Computed values

When the band of the antisymmetric C-H stretch of CH3 bonded to Al (2 modes per cell) at the reacting site after the step O-SiMe3* + AlMe2(OiPr) → O-AlMe(OiPr)* + SiMe4 (earlier: SiMe3(NMe2) binds at O-H and loses NMe2 as HNMe2) on α-cristobalite SiO2(101) with 4.9 single silanols per nm² (1.6 nm² cell) is calculated with r²SCAN+rVV10 (remark: such values missed their lab check in r2SCAN+rVV10; the product may have lower forms), the harmonic freq. (intensity-weighted avg.) is 3077 cm⁻¹, the anharmonic wavenumber estimated from a Morse potential is 2949 cm⁻¹ and the harmonic vibrational frequency upon H-to-D isotopic substitution is 2274 cm⁻¹. When Ge on Zr's site next to interstitial O in monoclinic ZrO2 [P21/c] (charge +2, at a 3-fold site of O, C1 symmetry, local vibrational mode: the highest of 2, mainly a stretch of O-O) is calculated with PBEsol at r²SCAN's lattice (remark: its lab check passed, but had no case like this), the mode frequency (harmonic) is 876 cm⁻¹. When the band of the antisymmetric Si-C stretch of CH3 bonded to Si (mixed with the rock of CH3 bonded to Si; one mode per cell) at the reacting site after the step O-H* + SiMe2(NMe2)2 → O-SiMe2(NMe2)* + HNMe2 on hydroxylated α-Al2O3(0001), with 15.3 bridging OH per nm² (1.4 nm² cell) is calculated with PBEsol (remark: such values missed their lab check in r2SCAN+rVV10; the product may have lower forms), the harmonic normal-mode frequency is 644 cm⁻¹. When the band of the rock of CH3 bonded to C (mixed with the O-C stretch of CH bonded to two C and O; the 2nd highest in wavenumber of 4 such; one mode per cell) at the reacting site after the step AlMe2(OiPr) → AlMe(OiPr)* + Me* on clean Ru(0001) surface (1.0 nm² cell) is calculated with PBEsol (remark: such values missed their lab check in r2SCAN+rVV10; the product may have lower forms), the harmonic normal-mode frequency is 1079 cm⁻¹.